Task: estimate the r2SCAN result for Fe on Al's site at the threading screw (c-type) dislocation in aluminum nitride (AlN) (space group P6_3mc) (Burgers vector b = [0001], ξ ∥ [0001], most stable core structure found, defect spacing of 10.0 Å along the dislocation line).
Answer: nearest-neighbor distance of Fe at the dislocation core, charge state 0 1.86 Å, Loewdin partial charge of the iron atom at the dislocation core, for overall defect charge 0 1.25 e, Hirshfeld magnetic moment of Fe at the dislocation core in charge state 0 2.56 μ_B, distance of the lowest-energy site from the dislocation core centre, charge state 0 1.4 Å and excess Voronoi volume, in the undecorated dislocation core, of the lowest-energy site for defect charge 0 3.8 %

Q: What does r2SCAN give for Fe on Ga's site at the threading screw (c-type) dislocation in gallium nitride (GaN) (space group P6_3mc) (Burgers vector b = [0001], ξ ∥ [0001], most stable core structure found, defect spacing of 10.4 Å along the dislocation line) (remark: an electronic state is unsure)?
A: The nearest-neighbor distance of Fe at the dislocation core, charge state +1 is 1.86 Å, the Loewdin partial charge of the iron atom at the dislocation core, for overall defect charge +1 is 1.27 e, the Hirshfeld magnetic moment of Fe at the dislocation core in charge state +1 is 3.28 μ_B, the distance of the lowest-energy site from the dislocation core centre, charge state +1 is 1.7 Å and the excess Voronoi volume, in the undecorated dislocation core, of the lowest-energy site for defect charge +1 is 7.6 %.